First-principles data

GdVO3 (space group Pc) by r2SCAN+U => m_e*[001] 0.72 mₑ, effective mass of electrons along the crystallographic b axis 1.4 mₑ, m_e* along a 15 mₑ
BiReO4(OH)2 (space group P1) by DFT (r2SCAN) => effective electron mass at 14° to the [011] direction 0.73 mₑ, effective electron mass at 21° to the [01−1] direction 3.9 mₑ, electron effective mass at 21° from the a axis 4.6 mₑ
SrNiPaS3 (space group Cmcm) by DFT (r2SCAN) => m_e* along a 1.2 mₑ, m_e*[001] 4.0 mₑ, effective mass of electrons along the crystallographic b axis 4.7 mₑ
C15H11Br2CuN2O (space group P-1) by r2SCAN+rVV10 => effective electron mass at 12° to the [101] direction 2.1 mₑ, effective electron mass at 19° to the [10−1] direction 3.8 mₑ, electron effective mass m* along a direction tilted 20° from the reciprocal axis b* 20 mₑ
AgAuGa2S4 (space group I-4) by DFT (r2SCAN) => in-plane (ab) electron effective mass 0.16 mₑ, m_e*[001] 0.14 mₑ
LaInS2 (space group R3m) by r2SCAN+rVV10 => in-plane (ab) electron effective mass 1.2 mₑ, m_e*[001] 3.4 mₑ
SrAcAgS3 (space group Cmcm) by r2SCAN+rVV10 => m_e* along a 0.49 mₑ, effective mass of electrons along the crystallographic b axis 1.3 mₑ, m_e*[001] 1.3 mₑ
CaPdF6 (space group P-31c) by DFT (r2SCAN) => in-plane (ab) electron effective mass 12 mₑ, m_e*[001] 4.1 mₑ
SrNiF5 (space group C2/c) by r2SCAN+U => effective mass of electrons along the crystallographic b axis 2.8 mₑ
barium tetraborate (BaB4O7) (space group Pmn2_1) by DFT (r2SCAN) => m_e*[001] 1.1 mₑ, m_e* along a 2.4 mₑ, effective mass of electrons along the crystallographic b axis 4.2 mₑ
K3AcNb2O8 (space group P-3m1) by DFT (r2SCAN) => in-plane (ab) electron effective mass 0.53 mₑ, m_e*[001] 0.72 mₑ
KSeCN (space group P21/c) by r2SCAN+rVV10 => electron effective mass at 10° from the a axis 0.78 mₑ, electron effective mass along a direction 10° from the reciprocal axis c* 1.0 mₑ, effective mass of electrons along the crystallographic b axis 1.0 mₑ
perovskite iron(II) titanate by r2SCAN+U => effective mass of electrons along the crystallographic b axis 1.3 mₑ, m_e*[001] 1.6 mₑ, m_e* along a 1.7 mₑ
Bi2Sn3S8 (space group C2/m) by r2SCAN+rVV10 => electron effective mass along a direction 11° from the reciprocal axis c* 0.58 mₑ, effective mass of electrons along the crystallographic b axis 0.73 mₑ, electron effective mass at 11° from the a axis 0.88 mₑ
Pb2Zn3(PO4)2(TeO3)2 (space group P2_1/c) by DFT (r2SCAN) => effective electron mass at 10° to the [101] direction 0.49 mₑ, effective mass of electrons along the crystallographic b axis 0.51 mₑ, effective electron mass at 29° to the a* axis 0.56 mₑ
ZnNiMoO(PO4)2 (space group Pnma) by r2SCAN+U => effective mass of electrons along the crystallographic b axis 5.9 mₑ